Within HSE06, MgSc2Pd3 in #123 (at 5 GPa) (remark: without LO-TO splitting) is found to have a highest Γ-point phonon frequency of 299 cm^-1.

Within PBEsol, LiAg3ZrSe4 in #215 (remark: without LO-TO splitting) is found to have a highest Γ-point phonon frequency of 262 cm^-1.

Within HSE06, MgZrZn in #129 (+2.4% biaxial strain in the (001) plane) (remark: without LO-TO splitting) is found to have a highest Γ-point phonon frequency of 253 cm^-1.

Mn2OsSi in #47 was studied in PBEsol (remark: doubtful; without LO-TO splitting), where its highest Γ-point phonon frequency equals 373 cm^-1.

TiTaNbC3 in P4mm was studied in PET-OMat-S (machine-learned potential) (remark: without LO-TO splitting), where its highest Γ-point phonon frequency equals 658 cm^-1.

Within PBEsol, Si2MoVN4 in #156 (remark: without LO-TO splitting) is found to have a highest Γ-point phonon frequency of 891 cm^-1.

ZrAl3-type Pd3In in #139 (+2% uniaxial strain along [001], other dimensions held) was studied in PET-OMat-S (machine-learned potential) (remark: without LO-TO splitting), where its highest Γ-point phonon frequency equals 183 cm^-1.

Within PBEsol, Pb3S2Se in #139 (remark: without LO-TO splitting) is found to have a highest Γ-point phonon frequency of 185 cm^-1.

orthorhombic TaNi3 was studied in EAM (force field) (remark: without LO-TO splitting), where its highest Γ-point phonon frequency equals 295 cm^-1.

ScTe in P63/mmc (+1.6% biaxial strain in the (0001) plane, other dimensions held) was studied in r2SCAN (remark: without LO-TO splitting), where its highest Γ-point phonon frequency equals 205 cm^-1.

Within PBEsol, LaNiCuGa in #160 (+3% uniaxial strain along [1-100], other dimensions held) (remark: without LO-TO splitting) is found to have a highest Γ-point phonon frequency of 225 cm^-1.

Within HSE06, MgMnC2O6 in R-3 (-1.5% biaxial strain in the (10-10) plane) (remark: without LO-TO splitting) is found to have a highest Γ-point phonon frequency of 1496 cm^-1.